At the r2SCAN meta-GGA level, cubic Ga4Bi3Sb (P-43m, #215) shows an incompressibility of 45 GPa. At the DFT (PBEsol) level, orthorhombic MgPb4Se5 (Immm, #71) shows an incompressibility of 55 GPa. According to PET-OMat-S (machine-learned potential), orthorhombic YAgTe2 (P2_12_12_1, #19) has an incompressibility of 38 GPa. At the DFT (PBEsol) level, triclinic Na2HgSnSe3S (P1, #1) shows an incompressibility of 25 GPa. According to PET-OMAD-S (machine-learned potential), orthorhombic ScTa5 (Cmmm, #65) has an incompressibility of 146 GPa. According to DFT (PBEsol), orthorhombic Sc2ZnAl3 (Pmm2, #25) has an incompressibility of 89 GPa. At the PET-MAD-S 1.6 (machine-learned potential) level, rhombohedral CdBe4S4Se (R3m, #160) shows an incompressibility of 79 GPa. At the DFT (PBEsol) level, LaCuOS (Cmme) shows an incompressibility of 82 GPa. At the DFT (PBEsol) level, tetragonal ordered Hf1.5Zr0.25Ti0.25Rh (I4mm, #107) shows an incompressibility of 159 GPa. At the r2SCAN meta-GGA level, tetragonal LaSi2NbO8 (I-4m2, #119) shows an incompressibility of 188 GPa. At the DFT (PBEsol) level, cubic PdCu4In (F-43m, #216) shows an incompressibility of 152 GPa. According to PET-OMat-S (machine-learned potential), Sr2CaSSe2 (C2/c) has an incompressibility of 44 GPa.